Computed values

aqueous conversion of [Cu(NH2OH)3(H2O)3]²⁺ (octahedral, doublet, ligand bound by 1 O on N and 2 amine N, protonated at O on N ×2 and amine N) to [Cu(NH2OH)3(H2O)2]²⁺ (square pyramidal, doublet, ligand bound by 2 O on N and 1 amine N, protonated at O on N and amine N ×2), balanced by liquid water; ligand, in any protonation state: hydroxylamine / LC-ωPBE-D3(BJ)/SMD//B3LYP-D4 with no outer waters (remark: not checked against measurements) / standard Gibbs energy change at 25 °C: 2.5 kJ/mol
Si2N2O (space group Cmc21), C on N's site next to P on Si's site, in its lowest form at each charge / HSE (remark: the pair may not be bound; not checked against measurements) / transition level above the valence band top at a hydrostatic volume change of -1.5% (0/-2): 5.736 eV / transition level above the valence band top at a hydrostatic volume change of +1.5% (0/-2): 5.536 eV / transition level above the valence band top at -2% biaxial strain in the (001) plane (0/-2): 5.942 eV / transition level above the valence band top at +2% biaxial strain in the (001) plane (0/-2): 5.355 eV / transition level above the valence band top at -1% strain under uniaxial stress along [100] (0/-2): 5.679 eV / transition level above the valence band top at +1% strain under uniaxial stress along [100] (0/-2): 5.582 eV
F-covered Si0.5Ge0.5(100) surface (2×1, 1 F on each dimer atom), etch step F2(g) → F (on a further Ge and a further Si) + F (on the site's neighbour Si), with the surface's Ge-Si parted (the first reaction of F2 near the Ge-Si dimer bond of (*Ge)(*Si)(*SiF)GeF), at a site with one Ge that starts bonded to F at 1.75, Si at 2.40, Si at 2.47 and Ge at 2.44 Å, 1.22 nm² cell / rev-vdW-DF2//r²SCAN+rVV10 (remark: not checked against measurements; one random arrangement of the alloy) / adsorption energy before reaction (negative if bound): -0.15 eV / reaction energy (from the separated reactants to the product): -6.39 eV
near-interfacial nitrogen vacancy in the HfO2/GaN(0001) system, in the GaN, 1.5 Å away from interface 1 with HfO2, gallium face (0001) / HISS (remark: one site in one model; shallow levels aren't counted; the defect moves or rebonds away from this site; includes a wider rearrangement of the stack) / stable charge with the Fermi level at the VBM of GaN: 3 e / stable charge with the Fermi level at the CBM of GaN: 1 e
reaction SiH2I2* → SiHI2* + H* on Ni-terminated δ-Ni2Si(100) (axes b < a < c) precovered with 5.7 CO per nm², slab area 1.05 × 10⁻¹⁴ cm² per cell / harmonic transition-state theory on optB88-vdW//rev-vdW-DF2 (remark: the same calculation in rev-vdW-DF2 missed its lab check on clean surfaces' barriers; the layer rearranges into a higher form than its reference, and a lower one may exist; no saddle was found on the path) / log10 of the backward rate constant in s⁻¹ (300 °C, per site at unit coverages): 11.3 / log10 of the reaction probability per collision from the gas (300 °C, if the layer doesn't block it): 0.0
SiH3* on hfac-precovered Ru(0001) (1.3 hfac/nm²), 1.59 nm² cell, hfac: hexafluoroacetylacetonate / RPBE//rev-vdW-DF2 (remark: the same calculation in rev-vdW-DF2 missed its lab check on clean surfaces; the clean surface's cell may differ in width) / change in adsorption energy from the clean surface (positive if weaker): 0.03 eV
amorphous In-Ga-Zn oxide (In:Ga:Zn = 2:1:3), O atom (bonded to 2 In, 1 Ga and 1 Zn; 3.16 Å from the defect) at an O vacancy (charge +2; the missing O was bonded to 3 In and 1 Zn; nearest metals In at 2.1 Å, In at 2.4 Å, In at 2.7 Å, Zn at 2.8 Å and Zn at 3.4 Å) / r²SCAN (remark: not checked against measurements; a learned potential made the glass; includes a lasting rearrangement of the glass; without the cell's charged background, about 0.2 eV higher per unit of positive charge; with the core hole its sign may differ) / initial-state O 1s binding-energy shift (relative to its element's mean in the defect-free film): 0.65 eV / initial-state O 1s binding-energy shift (relative to the same atom without the defect): 0.32 eV
adatom-reconstructed clean Ge(111)-2×2, reaction H2S(g) → SH* + H* (dissociative adsorption; SH goes to the Ge adatom and H to the Ge rest atom) at an adatom and the nearest rest atom (bare Ge and bare Ge), slab model with a 1.66 nm² lateral cell / transition-state theory on RPBE//r²SCAN+rVV10 (remark: r2SCAN+rVV10 missed its lab check on barriers) / log10 of the rate of crossing the barrier in s⁻¹ (from the gas at 1 Torr, per free site, 300 °C): -0.9 / log10 of the rate of crossing the barrier in s⁻¹ (from the gas at 1 Torr, per free site, 400 °C): -0.4 / log10 of the rate of crossing the barrier in s⁻¹ (from the gas at 1 Torr, per free site, 500 °C): 0.0
monoclinic ZrO2 (space group P21/c), Nb on Zr's site, charge -1, spin 1, about C1 symmetry, nucleus: O with 3 Zr at 2.13 to 2.24 Å and 1 Nb at 2.21 Å, 2.21 Å from the atom with the most spin / PBEsol on HSE06 geometries / isotropic ¹⁷O hyperfine coupling a: 1.01 MHz / axial ¹⁷O hyperfine coupling b (A∥ = a + 2b): -2.40 MHz / quadrupole coupling eQVzz/h of ¹⁷O: -1.23 MHz / net spin on the atom (in its Voronoi cell): 0.060 electrons
hafnon (hafnium silicate), P–Ti defect pair (P_Si–Ti_Hf), charge -3, C1 symmetry, atom: the defect's P, with 3 O and 1 Si as neighbours / r²SCAN / on-site force constant (stiffest axis, with all other atoms held): 49.1 eV/Å² / on-site force constant (middle axis, with all other atoms held): 47.6 eV/Å² / on-site force constant (softest axis, with all other atoms held): 35.1 eV/Å²
alpha-alumina, Cl–Zn defect pair (Cl_O–Zn_Al), charge +1, spin 1/2, about C1 symmetry, nucleus: O with 3 Al at 1.82 to 1.92 Å, 2.68 Å from the atom with the most spin / DD-PBE0 on HSE06 geometries / isotropic ¹⁷O hyperfine coupling a: -4.35 MHz / axial ¹⁷O hyperfine coupling b (A∥ = a + 2b): -4.18 MHz / quadrupole coupling eQVzz/h of ¹⁷O: 3.19 MHz / net spin on the atom (in its Voronoi cell): 0.021 electrons
gallium zinc oxide (amorphous, 5 Ga per 1 Zn), Ga atom (bonded to 4 O; 3.30 Å from the defect) at interstitial H (charge -1; as H on metal; nearest metals Ga at 1.6 Å, Ga at 2.3 Å, Ga at 2.8 Å, Ga at 2.9 Å and Zn at 3.0 Å) / HSE06 on r²SCAN geometries (remark: such values missed their lab check; a learned potential made the glass; usually not the lowest form at this charge) / quadrupole coupling C_Q of ⁷¹Ga: -14.7 MHz
alpha-gallium nitride, Li–Li defect pair (Li_Ga–Li_i), defect charge of -1 / r²SCAN / Bader charge of Ga (one atom 3.3 Å from the defect's centre): 1.61 e / Bader charge of Ga (mean over 2 atoms 3.7 Å from the defect's centre): 1.61 e / Bader charge of Ga (one atom 3.8 Å from the defect's centre): 1.61 e / Bader charge of Ga (one atom 3.9 Å from the defect's centre): 1.60 e
B1 MgO with 2 of its Mg atoms replaced by Sc and 1 Mg site left vacant, in 16 formula units, lowest-energy supercell configuration found, free of stress, orthorhombic Fmm2 / HSE06 on r²SCAN+rVV10 geometries (remark: not checked against measurements) / computed band gap: 6.55 eV
the aqueous conversion of [In(CH2N5)2(OH)(H2O)3] (distorted octahedral, singlet, ligand bound by 2 ring N) to [In(CH2N5)(CH3N5)(OH)2(H2O)] (trigonal bipyramidal, singlet, ligand bound by 2 ring N, protonated at ring N), balanced by liquid water; ligand, in any protonation state: 5-aminotetrazolate / LC-ωPBE-D3(BJ)/SMD//B3LYP-D4 with no outer waters (remark: not checked against measurements) / standard Gibbs energy change at 25 °C: -7.2 kJ/mol
gas-phase formation of InClF2 and BCl2F from InF3 and BCl3 via ligand exchange / collision theory for hard spheres 5 Å across (remark: not checked against measurements; no saddle was found, and the real rate may be far lower) / log10 of an upper bound on the rate constant in cm³ molecule⁻¹ s⁻¹ (100 °C, high-pressure limit): -9.6 / log10 of an upper bound on the rate constant in cm³ molecule⁻¹ s⁻¹ (200 °C, high-pressure limit): -9.5 / log10 of an upper bound on the rate constant in cm³ molecule⁻¹ s⁻¹ (300 °C, high-pressure limit): -9.5 / log10 of an upper bound on the rate constant in cm³ molecule⁻¹ s⁻¹ (400 °C, high-pressure limit): -9.4
CH2C(O)CHC(CH)O* + O* → CHC(O)CHC(CH)O* + OH* on Ir(100) / harmonic transition-state theory on rev-vdW-DF2 (remark: this method missed its lab check on barriers) / log10 of the forward rate constant in s⁻¹ (200 °C, per site at unit coverages): 1.9 / log10 of the forward rate constant in s⁻¹ (300 °C, per site at unit coverages): 3.9 / log10 of the forward rate constant in s⁻¹ (400 °C, per site at unit coverages): 5.2 / log10 of the backward rate constant in s⁻¹ (300 °C, per site at unit coverages): 2.4
(001)-oriented polar orthorhombic HfO2 (space group Pca2_1) between short-circuited (110)-oriented platinum electrodes, 8 cation planes thick, fcc Pt strained to fit the film, abrupt single-domain model, polarization counted from cubic fluorite, polarized from bottom to top, with one O moved from the film's outermost layer into the electrode at the bottom interface, one per 79 Å², neutral cell / LDA on r²SCAN+rVV10 geometries (remark: the same calculation in r2SCAN+rVV10 missed its lab check; the electrode is strained by up to 6.2%; an electrode reconstructed; the defect may be spread over several sites; includes a change in the film far from the defect) / energy to move that O into the electrode: 3.14 eV
a-In–Ga–Zn–O with cation ratio In:Ga:Zn = 1:3:6, O atom (bonded to 1 Ga and 3 Zn; 3.28 Å from the defect) at interstitial H (charge +1; as a hydroxyl; nearest metals Zn at 2.4 Å, Zn at 2.4 Å, Zn at 2.5 Å, In at 2.8 Å and Ga at 2.8 Å) / HSE06 on r²SCAN geometries (remark: such values missed their lab check; a learned potential made the glass; includes a lasting rearrangement of the glass) / quadrupole coupling C_Q of ¹⁷O: 2.91 MHz
gallium zinc oxide (amorphous, 1 Ga per 5 Zn), Zn atom (bonded to 4 O; 3.66 Å from the defect) at an O vacancy holding one H (charge +1; as H on metal; the missing O was bonded to 1 Ga and 3 Zn; nearest metals Zn at 1.9 Å, Ga at 2.0 Å, Zn at 2.0 Å, Zn at 2.4 Å and Zn at 3.1 Å) / r²SCAN (remark: such values missed their lab check; a learned potential made the glass) / quadrupole coupling C_Q of ⁶⁷Zn: 24.0 MHz / field-gradient asymmetry η: 0.33
Ru(PF3) on Si-precovered (14.4 Si/nm²) Ru/Si-terminated CsCl-type RuSi(110), slab area 0.97 × 10⁻¹⁴ cm² per cell / RPBE//rev-vdW-DF2 (remark: the same calculation in rev-vdW-DF2 missed its lab check on clean surfaces; an adsorbed state may be short-lived) / formation energy (against Ru(s), HF(g), PH3(g) and H2(g)): -2.84 eV / change in adsorption energy from the clean surface (positive if weaker): -2.30 eV
amorphous InGaZnO4, In atom (with a share of the trapped electrons; neighbours O at 2.16, 2.17, 2.22, 2.26 and 2.30 Å; nearest metal In at 3.03 Å; 1.9 Å from the defect) at an O vacancy with one H 2.4 Å away (charge -1; as H on metal; the missing O was bonded to 3 In and 1 Ga; the metals nearest to the vacant site are Ga at 1.4 Å, In at 1.9 Å, In at 2.1 Å, In at 2.5 Å and Ga at 3.4 Å) / HSE06 on r²SCAN geometries (remark: such values missed their lab check, which had only other elements; a learned potential made the glass; it may ionize in a larger cell; metals trap two of the electrons, and in HSE06 such forms are almost never as stable as charge +1; the sign means little, as η is near 1) / quadrupole coupling C_Q of ¹¹⁵In: 83 MHz / field-gradient asymmetry η: 0.99
bare 4H-SiC(11-20), Cl atom (bonded to Si of the surface) of reacted HCl (split into Cl (on Si) and H (on C)), surface concentration Γ = 0.93 nm⁻² / r²SCAN on r²SCAN+rVV10 geometries (remark: other products may be lower) / Bader charge of Cl (ground state): -0.78 e / Bader charge of Cl (with the core hole, counting its charge): -0.01 e / adsorbate's gain of Bader electrons with the core hole (which overstates the charge transfer): 0.23
diamond cubic Si (space group Fd-3m), Au on Si's site next to Ga on Si's site, charge 0, spin 1, about C3v symmetry, nucleus: Ga with 3 Si at 2.39 Å and 1 Au at 2.66 Å, part of the defect, 2.66 Å from the atom with the most spin / HSE (remark: the ground state is unsure; the isotropic part lacks core polarization) / isotropic ⁶⁹Ga hyperfine coupling a: -25.8 MHz / axial ⁶⁹Ga hyperfine coupling b (A∥ = a + 2b): -1.92 MHz